We ran r2SCAN+rVV10 on chalcopyrite InAlAs₂ and found that its root-mean-square displacement of In along one axis at 0 K is 0.041 angstrom, its root-mean-square displacement of Al along one axis at 0 K is 0.052 angstrom and its root-mean-square displacement of As along one axis at 0 K is 0.042 angstrom.

When Ba₂CaBi₂ [Cmc2₁, #36] is calculated with r2SCAN+rVV10, the root-mean-square displacement of Ba along one axis at 0 K is 0.045 angstrom, the root-mean-square displacement of Ca along one axis at 0 K is 0.055 angstrom and the root-mean-square displacement of Bi along one axis at 0 K is 0.039 angstrom.

We ran r2SCAN on MgZnGeO4 [P4122] and found that its root-mean-square displacement of Mg along one axis at 0 K is 0.048 angstrom, its root-mean-square displacement of Zn along one axis at 0 K is 0.040 angstrom, its root-mean-square displacement of Ge along one axis at 0 K is 0.033 angstrom and its root-mean-square displacement of O along one axis at 0 K is 0.052 angstrom.

When CrHf₃Se₈ [R-3m, #166] is calculated with r2SCAN+rVV10, the root-mean-square displacement of Cr along one axis at 0 K is 0.046 angstrom, the root-mean-square displacement of Hf along one axis at 0 K is 0.036 angstrom and the root-mean-square displacement of Se along one axis at 0 K is 0.042 angstrom.

We ran r2SCAN on K2CdPb [Cmcm] and found that its root-mean-square displacement of K along one axis at 0 K is 0.075 angstrom, its root-mean-square displacement of Cd along one axis at 0 K is 0.053 angstrom and its root-mean-square displacement of Pb along one axis at 0 K is 0.043 angstrom.

When Hf(P₂S₆)₂ [I4₁/a, #88] is calculated with r2SCAN, the root-mean-square displacement of Hf along one axis at 0 K is 0.036 angstrom, the root-mean-square displacement of P along one axis at 0 K is 0.051 angstrom and the root-mean-square displacement of S along one axis at 0 K is 0.060 angstrom.

We ran r2SCAN+rVV10 on C₈H₁₀O₈P₂U [P2₁/c, #14] and found that its root-mean-square displacement of U along one axis at 0 K is 0.032 angstrom, its root-mean-square displacement of H along one axis at 0 K is 0.137 angstrom, its root-mean-square displacement of C along one axis at 0 K is 0.064 angstrom, its root-mean-square displacement of P along one axis at 0 K is 0.048 angstrom and its root-mean-square displacement of O along one axis at 0 K is 0.069 angstrom.

We ran r2SCAN on SmCo₃Ga₂ [P6/mmm, #191] and found that its root-mean-square displacement of Sm along one axis at 0 K is 0.036 angstrom, its root-mean-square displacement of Co along one axis at 0 K is 0.043 angstrom and its root-mean-square displacement of Ga along one axis at 0 K is 0.042 angstrom.

When perovskite calcium zirconium sulfide [Pnma, #62] is calculated with r2SCAN, the root-mean-square displacement of Ca along one axis at 0 K is 0.057 angstrom, the root-mean-square displacement of Zr along one axis at 0 K is 0.040 angstrom and the root-mean-square displacement of S along one axis at 0 K is 0.054 angstrom.

When In2TeO6 [Pnnm] is calculated with r2SCAN, the root-mean-square displacement of In along one axis at 0 K is 0.033 angstrom, the root-mean-square displacement of Te along one axis at 0 K is 0.029 angstrom and the root-mean-square displacement of O along one axis at 0 K is 0.055 angstrom.

When Ag₂SnTe₂S [Cmc2₁, #36] is calculated with r2SCAN+rVV10, the root-mean-square displacement of Ag along one axis at 0 K is 0.057 angstrom, the root-mean-square displacement of Sn along one axis at 0 K is 0.042 angstrom, the root-mean-square displacement of Te along one axis at 0 K is 0.046 angstrom and the root-mean-square displacement of S along one axis at 0 K is 0.057 angstrom.

When Na₄NpO₅ [I4/m, #87] is calculated with r2SCAN, the root-mean-square displacement of Na along one axis at 0 K is 0.063 angstrom, the root-mean-square displacement of Np along one axis at 0 K is 0.027 angstrom and the root-mean-square displacement of O along one axis at 0 K is 0.058 angstrom.

We ran r2SCAN+rVV10 on Sr₂SiSe₂S₂ [P2₁/m, #11] and found that its root-mean-square displacement of Sr along one axis at 0 K is 0.047 angstrom, its root-mean-square displacement of Si along one axis at 0 K is 0.048 angstrom, its root-mean-square displacement of Se along one axis at 0 K is 0.049 angstrom and its root-mean-square displacement of S along one axis at 0 K is 0.054 angstrom.

When MoTeO₆ [R-3, #148] is calculated with r2SCAN, the root-mean-square displacement of Mo along one axis at 0 K is 0.030 angstrom, the root-mean-square displacement of Te along one axis at 0 K is 0.028 angstrom and the root-mean-square displacement of O along one axis at 0 K is 0.056 angstrom.

We ran r2SCAN+U on Na2NiF5 [C2/c] and found that its root-mean-square displacement of Na along one axis at 0 K is 0.067 angstrom, its root-mean-square displacement of Ni along one axis at 0 K is 0.041 angstrom and its root-mean-square displacement of F along one axis at 0 K is 0.068 angstrom.

When IrN2 [P21/c] is calculated with r2SCAN, the root-mean-square displacement of Ir along one axis at 0 K is 0.022 angstrom and the root-mean-square displacement of N along one axis at 0 K is 0.044 angstrom.

We ran r2SCAN on HfTi2Pd4Sb4 [I-42m] and found that its root-mean-square displacement of Hf along one axis at 0 K is 0.030 angstrom, its root-mean-square displacement of Ti along one axis at 0 K is 0.043 angstrom, its root-mean-square displacement of Pd along one axis at 0 K is 0.036 angstrom and its root-mean-square displacement of Sb along one axis at 0 K is 0.035 angstrom.

We ran r2SCAN on phenacite (beryllium orthosilicate) and found that its root-mean-square displacement of Be along one axis at 0 K is 0.057 angstrom, its root-mean-square displacement of Si along one axis at 0 K is 0.038 angstrom and its root-mean-square displacement of O along one axis at 0 K is 0.050 angstrom.

We ran r2SCAN on Ba7Ge(BO3)6 [R-3] and found that its root-mean-square displacement of Ba along one axis at 0 K is 0.039 angstrom, its root-mean-square displacement of Ge along one axis at 0 K is 0.035 angstrom, its root-mean-square displacement of B along one axis at 0 K is 0.054 angstrom and its root-mean-square displacement of O along one axis at 0 K is 0.061 angstrom.

When Cs₂CuF₄ [Cmce, #64] is calculated with r2SCAN, the root-mean-square displacement of Cs along one axis at 0 K is 0.046 angstrom, the root-mean-square displacement of Cu along one axis at 0 K is 0.047 angstrom and the root-mean-square displacement of F along one axis at 0 K is 0.071 angstrom.

When Sr2Ir(OH)8 [P21/c] is calculated with r2SCAN, the root-mean-square displacement of Sr along one axis at 0 K is 0.042 angstrom, the root-mean-square displacement of Ir along one axis at 0 K is 0.030 angstrom, the root-mean-square displacement of O along one axis at 0 K is 0.063 angstrom and the root-mean-square displacement of H along one axis at 0 K is 0.135 angstrom.

We ran r2SCAN+U on SrNiSi₂O₆ [C2/c, #15] and found that its root-mean-square displacement of Sr along one axis at 0 K is 0.040 angstrom, its root-mean-square displacement of Ni along one axis at 0 K is 0.039 angstrom, its root-mean-square displacement of Si along one axis at 0 K is 0.040 angstrom and its root-mean-square displacement of O along one axis at 0 K is 0.054 angstrom.

When Ca₂Cu₃O₅ [Cmmm, #65] is calculated with r2SCAN, the root-mean-square displacement of Ca along one axis at 0 K is 0.048 angstrom, the root-mean-square displacement of Cu along one axis at 0 K is 0.040 angstrom and the root-mean-square displacement of O along one axis at 0 K is 0.060 angstrom.

We ran r2SCAN+rVV10 on Cs3RbK2Bi2 [P3m1] and found that its root-mean-square displacement of Cs along one axis at 0 K is 0.056 angstrom, its root-mean-square displacement of Rb along one axis at 0 K is 0.065 angstrom, its root-mean-square displacement of K along one axis at 0 K is 0.077 angstrom and its root-mean-square displacement of Bi along one axis at 0 K is 0.045 angstrom.

When stannite copper magnesium tin sulfide is calculated with r2SCAN, the root-mean-square displacement of Cu along one axis at 0 K is 0.055 angstrom, the root-mean-square displacement of Mg along one axis at 0 K is 0.060 angstrom, the root-mean-square displacement of Sn along one axis at 0 K is 0.039 angstrom and the root-mean-square displacement of S along one axis at 0 K is 0.052 angstrom.

We ran r2SCAN on Ru2TiSi [Fm-3m] and found that its root-mean-square displacement of Ru along one axis at 0 K is 0.030 angstrom, its root-mean-square displacement of Ti along one axis at 0 K is 0.037 angstrom and its root-mean-square displacement of Si along one axis at 0 K is 0.046 angstrom.

We ran r2SCAN on Cu2InGaSe4 [I-4] and found that its root-mean-square displacement of Cu along one axis at 0 K is 0.054 angstrom, its root-mean-square displacement of In along one axis at 0 K is 0.041 angstrom, its root-mean-square displacement of Ga along one axis at 0 K is 0.044 angstrom and its root-mean-square displacement of Se along one axis at 0 K is 0.042 angstrom.

We ran r2SCAN+U on Ni₄TiGeO₈ [F-43m, #216] and found that its root-mean-square displacement of Ni along one axis at 0 K is 0.038 angstrom, its root-mean-square displacement of Ti along one axis at 0 K is 0.037 angstrom, its root-mean-square displacement of Ge along one axis at 0 K is 0.033 angstrom and its root-mean-square displacement of O along one axis at 0 K is 0.052 angstrom.

When Hf₃Cu₄Si₂ [P-62m, #189] is calculated with r2SCAN, the root-mean-square displacement of Hf along one axis at 0 K is 0.030 angstrom, the root-mean-square displacement of Cu along one axis at 0 K is 0.041 angstrom and the root-mean-square displacement of Si along one axis at 0 K is 0.044 angstrom.

We ran r2SCAN on zinc silicon nitride [I-42d, #122] and found that its root-mean-square displacement of Zn along one axis at 0 K is 0.039 angstrom, its root-mean-square displacement of Si along one axis at 0 K is 0.038 angstrom and its root-mean-square displacement of N along one axis at 0 K is 0.047 angstrom.

We ran r2SCAN+rVV10 on K₂TiS₃ [C2/c, #15] and found that its root-mean-square displacement of K along one axis at 0 K is 0.069 angstrom, its root-mean-square displacement of Ti along one axis at 0 K is 0.048 angstrom and its root-mean-square displacement of S along one axis at 0 K is 0.065 angstrom.

We ran r2SCAN on BaPdSn₃ [I4mm, #107] and found that its root-mean-square displacement of Ba along one axis at 0 K is 0.041 angstrom, its root-mean-square displacement of Pd along one axis at 0 K is 0.040 angstrom and its root-mean-square displacement of Sn along one axis at 0 K is 0.040 angstrom.